First-principles data

Formula, Space group, Method, Remark, Result
cubic Al, Fm-3m, DFT-r2SCAN, doubtful, mean Fermi velocity ⟨vF⟩ 15.29 10⁵ m/s
hexagonal NiCu, P-6m2, DFT-PBEsol, -, mean Fermi velocity ⟨vF⟩ 3.451 10⁵ m/s; largest single-site spin moment (m_max) 0.124 μ_B
SnSbF, P-6m2, PBE+D3(BJ), doubtful, mean Fermi velocity ⟨vF⟩ 7.251 10⁵ m/s
hexagonal BaAs2, P6/mmm, DFT-PBE, doubtful, mean Fermi velocity ⟨vF⟩ 3.871 10⁵ m/s